Simulation summary

Zr₆Ge₂N in P3̄1m ((112̄0) plane strained biaxially by +2%, remaining dimensions unchanged) was studied in PET-MAD-S 1.6 (machine-learned potential), where its energy relative to the unstrained structure equals 10.89 meV per atom and its mean biaxial stress (tension positive) equals 3.980 GPa.
copper mercury aluminum selenide (CuHg₂AlSe₄) in Cm (uniaxial strain ε = +2% along [001]) was studied in WC, where its V/N equals 24.5 Å³ per atom.
Within r2SCAN, potassium gallium hydride (K₂GaH₅) in P4/mmm is found to have a ΔEf of -0.18 eV per atom.
Within PET-MAD-S 1.6 (machine-learned potential), sodium lithium gallium fluoride (Na₂LiGaF₆) in Fm3̄m is found to have a V/N of 11.2 Å³ per atom.
Within SevenNet-l3i5 (machine-learned potential), Fe₄CoNi₁₅ intermetallic in P4/mmm is found to have a V/N of 11.0 Å³ per atom.
CrCo₂ intermetallic in Cmcm (under biaxial strain of +2% in the (001) plane) was studied in PET-OMat-S (machine-learned potential), where its V/N equals 11.0 Å³ per atom.
Within PET-MAD-S 1.6 (machine-learned potential), IrCu₃ intermetallic in C2/m is found to have a V/N of 12.3 Å³ per atom.
Within HSE06+D3, COSe in R3m (on the lattice of COS) is found to have a calculated smallest direct gap of 5.290 eV, a G_VRH of 4.36 GPa, a VRH-averaged elastic modulus E of 11.23 GPa, a single-crystal elastic constant C11 of 12.06 GPa, a single-crystal elastic constant C12 of 5.25 GPa and a single-crystal elastic constant C13 of 2.51 GPa.
Within LDA, chromium nickel silicide (CrNiSi) in Pnma (+−+− spin arrangement) (remark: doubtful: it includes the strain energy of another functional's geometry) is found to have a ΔE relative to the FM-initialised state of 43.86 meV per Cr atom.
In₂Al₅As₄Sb₃ in R3m (uniaxial strain ε = -0.75% along [0001]) was studied in PBEsol, where its energy relative to the unstrained structure equals 0.477 meV per atom and its stress along the uniaxial loading direction (positive for tension) equals -0.735 GPa.
Within HSE06, gadolinium cobalt lead silicide (GdCoPbSi₂) in Ama2 is found to have a calculated band-gap energy of 0.00 eV.
Within LDA, AgCu₂AsSe₄ in I4̄2m is found to have a V/N of 21.9 Å³ per atom.
Within LDA, Ba2Ti13O22 in Cmce is found to have a calculated band-gap energy of 0.00 eV.
Within HSE06+D3(BJ), C₃H₂₀Cl₂N₂O₅Pt in P1̄ (remark: doubtful: the cell isn't fully relaxed) is found to have a calculated band-gap energy of 3.74 eV.
CuPdAu₇ intermetallic in P3̄1m was studied in TM (remark: doubtful: it includes the strain energy of another functional's geometry), where its ΔEf equals -0.02 eV per atom.
lead zinc tin sulfide (Pb₃Zn₂Sn₃S₈) in Cm was studied in PBEsol, where its V/N equals 22.7 Å³ per atom.